Calculated properties

* amorphous In-Zn mixed oxide with a molar In-to-Zn ratio of 5:1, O atom (bonded to 3 In and 1 Zn; 3.87 Å from the defect) at an O vacancy (charge +2; the missing O was bonded to 2 In and 1 Zn; nearest metals Zn at 2.1 Å, In at 2.5 Å, In at 2.5 Å, Zn at 2.6 Å and In at 3.4 Å): HSE06 on r²SCAN geometries (remark: such values missed their lab check; a learned potential made the glass) ¹⁷O QCC (C_Q) 3.94 MHz
* Ta impurity in a Σ3 [1-10](112) symmetric tilt boundary of FCC Rh, sitting substitutionally on Rh positions, solute excess counted as 1.41 solute atoms per nm²: r²SCAN + Landauer transport (remark: this method missed its lab check on pure metals' clean boundaries; the solute hardly binds there; the solute's site lies off the boundary plane; may not be converged) excess specific resistance relative to the clean boundary 0.065 fΩ m², RA product 0.433 fΩ m², mean electron reflectance 50.0 %, ballistic Landauer conductance per unit area 1.156 ×10¹⁵ S/m²
* wurtzite BeO (P63mc), Cu migration by the interstitial mechanism, path: the lowest for long-range travel within one plane, charge 0: HSE06 (remark: a rival form or path lies close; not checked against measurements) ΔVm (> 0 if the migration barrier rises under compression) 1.1 Å³
* aqueous-phase scission of the tungsten–oxygen bond in WO2(OH)-OWO2OH (a molecular model for WO3) by the HF2⁻ ion, 1 more explicit water molecule(s), etchant 1 M, mechanism in which the metal first takes up the new group: ωB97M-V/C-PCM//B3LYP-D4 (remark: this method missed its lab check; includes the metal's uptake of water; the metal may hold too few waters; with so few waters the separated reactants lie too high, so the etchant seems too reactive; forms with a further bridge, which can be much lower, were left out) Gibbs free energy of the reactant complex relative to the separated reactants at 25 °C -39.5 kJ mol⁻¹, relative Gibbs energy of intermediate 1 (bond intact, new group other than H2O on the metal center, 25 °C, separated reactants = 0) -90.5 kJ mol⁻¹, free energy of the second transition state (W–F bond formation and hydrogen transfer) with respect to the isolated reactants at 25 °C -67.5 kJ mol⁻¹, Gibbs energy of the 2nd intermediate with respect to the infinitely separated reactants at 25 °C (bond retained, new group other than water coordinated to the metal) -124.1 kJ mol⁻¹, relative Gibbs energy of TS3 (W-O scission, 25 °C, separated reactants = 0) -80.0 kJ mol⁻¹, ΔGPC relative to isolated reactants (T = 25 °C) -105.5 kJ mol⁻¹
* Re (P6_3/mmc), tensile loading in the [10-10] direction, uniaxial stress state: r²SCAN (remark: in r2SCAN the structure is unstable, or nearly so, even before it's strained) volumetric strain at a tensile strain of 1% 0.4 %, volumetric strain at a tensile strain of 2.5% 1.0 %, volumetric strain at a tensile strain of 5% 2.1 %, volumetric strain at a tensile strain of 7.5% 3.1 %, volumetric strain at a tensile strain of 10% 4.2 %, volumetric strain at a tensile strain of 12.5% 5.3 %
* vacuum-separated Hf0.5Zr0.5O2 (001) slab containing 6 cation planes and constructed from the non-centrosymmetric orthorhombic structure (space group Pca2_1), c polar axis, Hf and Zr ordered in alternate planes, 1×2 lateral cell, 2 pairs of OH⁻ (positive face) and H⁺ (negative face), 1 Mg at Hf sites plus 1 O vacancy per 53 Å² cell, dopants in the surface cation layer of the positive face: r²SCAN on r²SCAN+rVV10 geometries (remark: not checked against measurements) Mg doping energy relative to NaCl-structure MgO as reactant and monoclinic HfO2 as product 0.232 eV per Mg
* one Au adatom on strained Ru(0001) (εxx = εyy = +3%): transition-state theory on PBEsol with r²SCAN+rVV10's prefactor (remark: not checked against measurements; only a scale, as the barrier is under 3 kT) jump rate per path along the easiest diffusion direction at 250 °C 6.1e+10 s⁻¹, jump rate per path along the easiest diffusion direction at 400 °C 1.2e+11 s⁻¹
* Al4Sb3As (P-43m), point defect Ba_Al, chemically ordered alloy: DD-RSH-CAM (remark: this method missed its lab check on levels) ZPL position for electron capture by a center of charge 0 0.88 eV, structural relaxation energy after a defect of charge 0 captures an electron 0.16 eV, ⟨ħω⟩ (e⁻ capture, initial q = 0) 21 meV, classical barrier height Eb for radiationless electron capture at defect charge 0 0.82 eV, vertical emission energy for radiative electron capture by the 0 state 0.72 eV, free-to-bound emission linewidth at 300 K (electron capture in charge state 0) 0.22 eV
* gaseous WOCl3, name: trichlorooxotungsten: binary-encounter-Bethe (BEB) theory on G0W0 levels//ωB97X-D3(BJ) (remark: not checked against measurements) total electron ionization (EI) cross-section maximum 15.8 Å², electron energy at the ionization cross section maximum 74 eV
* clean RuAl(110), ordered monolayer of C6H6O (R-OH → RO* + ½ H2, R = phenyl), grafting density 3.99 molecules/nm², 2 per simulation cell: optB88-vdW on rev-vdW-DF2 geometries (remark: this kind of calculation missed its lab check; r2SCAN+rVV10's magnetism here may be an artefact; such changes were mostly too negative; noisy by about 0.05 eV) ΔWF upon coating -1.23 eV
* OsAl (Pm-3m), migration of the He interstitial: RPBE + harmonic transition-state theory on rescaled r²SCAN geometries and vibrations (remark: not checked against measurements; most of the impurity would be trapped at vacancies, so a measured diffusivity would be lower) common logarithm of the diffusion constant in m² s⁻¹ at 100 °C -15.2, common logarithm of the diffusion constant in m² s⁻¹ at 400 °C -11.3, common logarithm of the diffusion constant in m² s⁻¹ at 800 °C -9.4, activation energy for diffusion from the Arrhenius slope at 400 °C 0.66 eV, log10 of the diffusion pre-exponential factor D0 (m²/s) at 400 °C -6.3
* SiO2/GaN(1-100) stack, N atom (bonded to 3 Ga at 1.92 to 1.93 Å; 0.0 Å from the defect's centre; 1.0 Å into the GaN from the interface) at an N dangling bond (backed by three Ga) (charge 0; spin moment 1 μB; 1.0 Å into the GaN from the interface) in a stack: HSE06 (remark: one small model of the interface) q_N (IAO, ground state) -0.57 e
* amorphous oxide with a metal composition of In:Ga:Zn = 1:3:2, O atom (of those within 4 Å) whose 1s level changes most at an O vacancy (charge 0): r²SCAN with half a core hole (remark: such values missed their lab check; a learned potential made the glass; some sites include a lasting rearrangement of the glass) E_onset(defect) − E_onset(defect-free) for the O K edge of the same atom, averaged over 32 sites -0.30 eV, shift in the O K-edge onset energy relative to the same atom in the defect-free structure, lowest value among 32 sites -1.10 eV, defect-induced shift of the O K-edge XAS onset for the same atom (highest of 32 sites) 0.29 eV, SD (1σ) of the shift in O K-edge XANES onset energy over 32 sites 0.41 eV, chemical shift of the O K-edge NEXAFS onset from the same atom's defect-free value, mean across the 10 sites with 2 Ga and 1 Zn in the first coordination shell -0.27 eV, chemical shift of the O K-edge NEXAFS onset from the same atom's defect-free value, mean across the 5 sites with 1 Ga and 3 Zn in the first coordination shell -0.12 eV
* m-HfO2, Lu_Hf–Si_Hf pair, charge 0, spin 1/2, about C1 symmetry, nucleus: Hf with 7 O at 2.02 to 2.32 Å, 2.11 Å from the atom with the most spin: HSE06 (remark: a lower, rearranged state exists; the isotropic part lacks core polarization) smallest-magnitude principal value of the ¹⁷⁷Hf hyperfine tensor -8.17 MHz, principal component of A(¹⁷⁷Hf) with the second-largest magnitude -10.0 MHz, ¹⁷⁷Hf principal hyperfine coupling constant (largest in magnitude) -10.6 MHz
* HfSi2 (Cmcm), C_i–v_Hf pair: RPBE + defect scattering theory (remark: not checked against measurements) Tr(Δρ0)/(3c) (c → 0) 75.1 μΩ cm per at.%
* aqueous oxidation of Si(OH)2F-CH3 (low-k organosilicate cluster model) at its Si-C bond by peracetic acid (PAA), 3 additional explicit water molecules, 1 M etchant, stepwise oxidation: ωB97M-V/SMD//B3LYP-D4 (remark: this method missed its lab check) electronic energy ΔE of the prereaction complex referenced to the free reactants -46.4 kJ mol⁻¹, TS1 electronic energy relative to infinitely separated reactants (Si-O bond forming, H transferring) 7.3 kJ mol⁻¹, Eel(adduct intermediate) − Eel(separated reactants) -4.5 kJ mol⁻¹, ΔE_elec of the product complex vs. separated reactants -387.6 kJ mol⁻¹
* excess Pt atom in non-crystalline Hf41Si11N48, relaxation started from the biggest holes in the network, averaged over sites: PBEsol on r²SCAN geometries (remark: the same calculation in r2SCAN missed its lab check; a learned potential made the glass; single hops understate the barrier to diffusion) lowest single-hop migration barrier 1.41 eV, E_sol at the saddle point of the easiest hop, referenced to bulk Pt 0.51 eV
* β-Si3N4(0001) with 6.0 F and 6.0 NH per nm², surface F atom (bonded to Si, and to Al of the adsorbate; level with the adsorbate-free surface's top heavy atom) beside intact adsorbed AlMe3, coverage 0.67 per nm²: PBEsol ΔSCF on r²SCAN+rVV10 geometries (remark: its lab check passed, but had no case like this; at best metastable, as a reacted form is lower) BE(F 1s) relative to E_vac of the surface prior to adsorption (single-line experimental calibration) 692.48 eV
* freestanding ZrO2 membrane with (101) faces and 6 cation layers, derived from the tetragonal P42/nmc polymorph, indexed to 3.6 Å × 3.6 Å × 5.2 Å, uncovered surfaces, 1 Sn for Zr per 45 Å² of cell area, dopants mid-slab: r²SCAN+rVV10 (remark: not checked against measurements; the k-mesh can miss a band edge) mean ionization potential (IP) of the top and bottom surfaces 7.14 eV, electron affinity χ (two-surface average) 2.86 eV, calculated band-gap energy (counting any surface states) 4.28 eV
* gaseous Si(SiH3)2, name: bis(silyl)silicon: binary-encounter-Bethe (BEB) theory on G0W0 levels//ωB97X-D3(BJ) (remark: not checked against measurements) electron energy at the ionization cross section maximum 54 eV
* the aqueous cleavage of the Si-O bond of Si(OSiH3)(OH)2-OH (a cluster model of SiO2) by HO2⁻ (keeping its O-O bond), 3 further explicit waters, etchant at 1 mol/L, associative path: r²SCAN-D4/SMD//B3LYP-D4 (remark: this method missed its lab check; the change with temperature is unreliable) log10 of the pseudo-first-order Eyring rate constant per bond in s⁻¹ at 80 °C and 1 mol/L etchant 2.7
* hydroxylated wurtzite ZnO(0001) surface with 5.6 OH per nm² in bridge sites, surface Zn atom (bonded to 3 O, and to O of the adsorbate; 1.3 Å below the adsorbate-free surface's top heavy atom) beside intact adsorbed CO, areal coverage of 0.92 per square nanometer: r²SCAN ΔSCF on r²SCAN+rVV10 geometries (remark: the slab has an unscreened polarization field; the slab's own field lowers the top's lines by roughly 0.2 eV against the substrate's; a bond of the surface opens) Zn 2p3/2 core-level shift with respect to the substrate line 0.40 eV, Zn 2p3/2 CLS in the initial-state approximation, relative to the substrate peak 0.21 eV
* decomposition of surface-bound SiH2SiH2 to 2 surface-bound SiH2 fragments on cobalt/silicon-terminated CoSi2(110): RPBE//rev-vdW-DF2 (remark: the saddle has no imaginary mode on a rigid slab; the barrier may be far too high, as the path may not begin at the reactant's lowest pose) reaction barrier measured from the adsorbed reactant 0.93 eV
* amorphous In-Zn mixed oxide with a molar In-to-Zn ratio of 1:1, Zn atom (bonded to 4 O; to 5 O without the defect; 2.29 Å from the defect) at an O vacancy (charge 0; the missing O was bonded to 1 In and 3 Zn; nearest metals In at 1.9 Å, Zn at 2.0 Å, Zn at 2.3 Å, Zn at 2.4 Å and In at 2.9 Å): r²SCAN (remark: not checked against measurements; a learned potential made the glass; it may ionize in a larger cell; with the core hole its sign may differ) Zn 1s binding energy shift in the initial-state approximation, relative to the Zn mean in the pristine film 0.29 eV, initial-state chemical shift of the Zn 1s XPS binding energy from the same atom's defect-free value 0.49 eV